DFT results

Compound; Space group; Method; Result
Nb₃S₂; I4/mmm, No. 139; r2SCAN; cell volume per atom 18.1 Å3/atom
Ti₂ZnIn; P4/mmm, No. 123; PBEsol; enthalpy of formation -0.21 eV atom⁻¹
MnFe₃Al₄; P4/mmm, No. 123; r2SCAN+DMFT at 600 K with a fixed double counting; "sensitivity of the electrical resistivity to a factor-of-ten decrease in the assumed scattering rate 15 %; S²σ (paramagnetic, DMFT, T = 600 K) 0.1 μW/(cm K²); electronic thermal conductivity κ_e in the paramagnetic state at 600 K from DMFT 13.7 W/m-K"
Ru₂Ge₃; Pbcn, No. 60; r2SCAN; bulk modulus 185 GPa
Li₂VF₆; P4₂/mnm, No. 136; r2SCAN+U; "G-modulus 34 GPa; Young's modulus 85 GPa"
Co₂Ga₃; P-3m1, No. 164; LDA; "G-modulus 79 GPa; Young's modulus 205 GPa"
ordered Sr₀.₅Ca₀.₅Zn; Pmc2₁, No. 26; r2SCAN; "mass per unit volume 3.70 g/cm3; decomposition energy (negative if stable) 20 meV/atom; cohesive energy of the solid 1.92 eV atom⁻¹; DOS at E_F 0.71 per eV per atom"
ZrGe₂; Cmcm, No. 63; PBEsol; bulk modulus 121 GPa
Ac₃Cu₂Si₄; C2/m, No. 12; the Boltzmann equation for a metal (on r2SCAN's electron-phonon coupling, with PBEsol's spin-orbit correction); "r2SCAN electron mean free path at 300 K, including any spin-orbit correction 5.4 nm; ρ_ph(300 K) from r2SCAN with any SOC correction 56.34 uOhm cm; line resistivity at 8 nm linewidth and 300 K (square cross-section, r2SCAN with any spin-orbit coupling correction) 58.8 uOhm cm; Drude scattering time τ at 300 K 12.0 fs; resistivity along the most resistive direction divided by that along the least resistive (r²SCAN, any spin-orbit correction included) 3.76; r2SCAN electron-phonon resistivity at 300 K in the lowest-resistivity direction, including any SOC correction 39.84 uOhm cm"
Sr4SnN4; P-1; r2SCAN; cell volume per atom 19.3 Å3/atom
CaCd(CO3)2; R-3; Boltzmann equation in r2SCAN; "fraction of the phonon thermal conductivity carried by interband tunneling at 300 K (r2SCAN BTE) 11.48 %; max/min LTC anisotropy at 300 K (DFT-r2SCAN + BTE) 1.18; minimum principal component of κ_ph(300 K) from the BTE at the r²SCAN level 2.87 W/m-K; average relative linewidth ⟨Γ/ω⟩ at 300 K from the r2SCAN phonon Boltzmann equation 3.32 %; isotropic average of the lattice thermal conductivity at 300 K at the r2SCAN level 3.22 W/m-K"
CaY₄Hg₂Te₂; Cmce, No. 64; Meep, on r2SCAN+rVV10; "extinction ratio of the wire-grid polariser at a wavelength of 193 nm 19.2 dB; transmission of the wire grid at 193 nm 28 %"